crystal  symmetry  case  experiment  functional  result
trigonal ordered Sn0.2Si0.8C  P3m1, #156  -  -  DFT (PBE)  unit-cell edge length a 3.193 Å; lattice constant c 13.15 Å; crystallographic density Dx 4.163 g/cm^3; mean nearest-neighbour distance 1.912 Å
Co3Cu4Pt  P3m1  +0.8% biaxial strain in the (0001) plane  -  DFT (PBEsol)  unit-cell edge length a 2.574 Å; lattice constant c 16.46 Å; crystallographic density Dx 11.01 g/cm^3; mean nearest-neighbour distance 2.483 Å; minimum first-shell coordination distance d_min of Co 2.377 Å; d_max from Co to its first coordination shell 2.574 Å
Ta2MoVC4  R-3m  +1% biaxial strain in the (0001) plane  -  DFT (PBEsol)  unit-cell edge length a 3.115 Å; lattice constant c 29.64 Å; crystallographic density Dx 11.13 g/cm^3; mean nearest-neighbour distance 2.171 Å; minimum first-shell coordination distance d_min of C 2.137 Å; d_max from C to its first coordination shell 2.210 Å
TiPBr  -  sheet, -1.5% uniaxial strain in its plane, at right angles to a shortest lattice vector  -  DFT (PBEsol)  unit-cell edge length a 3.506 Å; lattice parameter b 4.742 Å; mean nearest-neighbour distance 2.444 Å; thickness excluding van der Waals radii 5.485 Å; minimum first-shell coordination distance d_min of P 2.371 Å; d_max from P to its first coordination shell 2.445 Å
rhombohedral Nb2Mo4Co7  R3m, #160  -  -  DFT (PBEsol)  unit-cell edge length a 4.730 Å; lattice constant c 25.31 Å; crystallographic density Dx 9.979 g/cm^3; mean nearest-neighbour distance 2.457 Å
thenardite-type Ag2SO4  -  (100) in-plane biaxial strain of -2%  Ag2SO4 (oF56, Fddd): a = 5.82 Å (on the paper's own axes); unstrained Ag2SO4 (Fddd): density = 5450 kg/m³, or 5.45 g/cm³ (302 K)  r2SCAN meta-GGA  unit-cell edge length a 5.748 Å; lattice parameter b 10.75 Å; lattice constant c 12.27 Å; crystallographic density Dx 5.463 g/cm^3; mean nearest-neighbour distance 1.719 Å; minimum first-shell coordination distance d_min of S 1.483 Å
MnFeCo2Ni4  Pmm2  +0.5% uniaxial strain along [001]  -  DFT (PBEsol)  unit-cell edge length a 3.471 Å; lattice parameter b 3.485 Å; lattice constant c 7.026 Å; crystallographic density Dx 9.055 g/cm^3; mean nearest-neighbour distance 2.451 Å; minimum first-shell coordination distance d_min of Co 2.446 Å
trigonal CsNiSiO4  P31c, #159  -  -  PBE+U  unit-cell edge length a 5.492 Å; lattice constant c 9.133 Å
tetragonal HfTiZr2O8  I-42m, #121  -  -  DFT (PBE)  unit-cell edge length a 5.062 Å; lattice constant c 10.51 Å; crystallographic density Dx 6.618 g/cm^3; mean nearest-neighbour distance 1.990 Å
ZrTiSi2  Pmmn  -  -  DFT (PBEsol)  unit-cell edge length a 3.675 Å; lattice parameter b 7.451 Å; lattice constant c 4.731 Å; crystallographic density Dx 5.006 g/cm^3; mean nearest-neighbour distance 2.607 Å
PdAu2  Cmcm  -  -  DFT (PBE)  unit-cell edge length a 4.071 Å; lattice parameter b 12.22 Å; lattice constant c 4.095 Å; crystallographic density Dx 16.31 g/cm^3; mean nearest-neighbour distance 2.866 Å
LiAu2Sb2  I4/mmm  at 0.5 GPa  -  DFT (PBE)  unit-cell edge length a 4.594 Å; crystallographic density Dx 8.416 g/cm^3; mean nearest-neighbour distance 2.944 Å; minimum first-shell coordination distance d_min of Au 2.794 Å; d_max from Au to its first coordination shell 2.794 Å; volumetric change -1.178 %